{"compound": "Y2ScZn", "space_group": "Imm2", "method": "r²SCAN", "colour CIELAB (L*)": 76, "colour CIELAB (a*)": -1, "colour CIELAB (b*)": -2, "colour CIELAB (C*)": 2}
{"compound": "Ca2AgAl", "space_group": "P4/mmm", "method": "r²SCAN", "volume [Å³ per atom]": 25.4}
{"compound": "PdPt15Zn4", "space_group": "P4/mmm", "method": "r²SCAN", "nearest neighbours (Pt–Pt) [Å]": 2.74, "nearest neighbours (Pt–Zn) [Å]": 2.74, "nearest neighbours (Pd–Pt) [Å]": 2.76}
{"compound": "La6BiO12", "space_group": "R-3", "method": "r²SCAN", "electrons per atom (filled shells, La 5d)": 1.1, "band centre from the Fermi level (filled shells, La 5d) [eV]": -1.78, "electrons per atom (filled shells, La 4f)": 0.2, "band centre from the Fermi level (filled shells, La 4f) [eV]": -0.92, "electrons per atom (filled shells, Bi 6s)": 1.0, "band centre from the Fermi level (filled shells, Bi 6s) [eV]": -8.05}
{"compound": "Gd3AgGeS7", "space_group": "P63", "method": "r²SCAN", "net magnetic moment [μB per atom]": 0.58}
{"compound": "FeCo2Al3", "space_group": "P4/mmm", "method": "r²SCAN", "plasma frequency [eV]": 3.28, "rms Fermi velocity [×10⁵ m/s]": 4.74, "resistivity times mean free path [×10⁻¹⁶ Ω m²]": 22.6, "lowest plasma frequency [eV]": 3.13, "highest plasma frequency [eV]": 3.55, "resistivity times mean free path along best axis [×10⁻¹⁶ Ω m²]": 22.0}
{"compound": "Pu2ZnSi3", "space_group": "Fmmm", "method": "r²SCAN", "states at the Fermi level per eV per atom of its element (Pu 6d)": 0.35, "states at the Fermi level per eV per atom of its element (Pu 5f)": 1.67, "states at the Fermi level per eV per atom of its element (Zn 3d)": 0.012, "states at the Fermi level per eV per atom of its element (Si 3p)": 0.10}
{"compound": "Cs3AgPo", "space_group": "P63/m", "method": "r²SCAN+rVV10", "field gradient Vzz (Po) [×10²¹ V/m²]": -7.66, "field gradient's asymmetry (Po)": 0.00}
{"compound": "Pb2OsO5(OH)", "space_group": "Cm", "method": "r²SCAN shifted to the HSE06 gap", "refractive index at 589 nm (nearly perpendicular to the bc plane)": 1.51, "refractive index at 589 nm (along b)": 2.29, "refractive index at 589 nm (at 6° from c)": 2.44}
{"compound": "CeRh2B2C", "space_group": "I4/mmm", "method": "r²SCAN", "bulk modulus [GPa]": 206}
{"compound": "Mg2Pt3Si5", "space_group": "Cmc21", "method": "r²SCAN", "colour CIELAB (L*)": 75, "colour CIELAB (a*)": 1, "colour CIELAB (b*)": 1, "colour CIELAB (C*)": 2}
{"compound": "TaFeNi", "space_group": "Imma", "method": "r²SCAN", "states at Fermi level with spin-orbit coupling [per eV per atom]": 1.17, "cohesive energy with spin-orbit coupling [eV/atom]": 5.69}